Task: estimate the r2SCAN on r2SCAN+rVV10 geometries result for a surface Ga atom (bonded to 3 O, and to Cl of the adsorbate; 1.9 Å below the adsorbate-free surface's top heavy atom) beside reacted BCl3 (split into BCl2 (on O and Zn) and Cl (on Ga)) on pristine am-InGaZnO4 surface (0.86 nm⁻² coverage) (remark: one small patch, and a learned potential made the glass; other products may be lower).
Answer: Q_Bader of Ga (ground state) 1.79 e and Q_Bader of Ga (final state, incl. core-hole charge) 2.16 e

Task: estimate the r²SCAN result for gallium-site calcium in gallium nitride (charge -1, atom: Ga with 4 N at 1.88 to 1.96 Å, 3.2 Å from the defect).
Answer: QTAIM atomic charge of Ga in the ground state 1.61 e and shift in the QTAIM atomic charge of Ga from its value in the defect-free crystal 0.00 e

Q: What does r²SCAN give for interstitial H next to interstitial O in beta-Ga2O3 (space group C2/m) (charge -1, atom: Ga with 5 O at 1.88 to 1.94 Å, 1.9 Å from the defect)?
A: The QTAIM atomic charge of Ga in the ground state is 1.96 e and the shift in the QTAIM atomic charge of Ga from its value in the defect-free crystal is 0.05 e.

Q: What does r²SCAN give for N on As's site next to a vacancy of As in zinc-blende GaAs (space group F-43m) (charge -1, atom: Ga with 1 N at 2.11 Å, 2 As at 2.54 to 2.72 Å and 1 Ga at 2.86 Å, 2.1 Å from the defect)?
A: The QTAIM atomic charge of Ga in the ground state is 0.63 e and the shift in the QTAIM atomic charge of Ga from its value in the defect-free crystal is -0.04 e.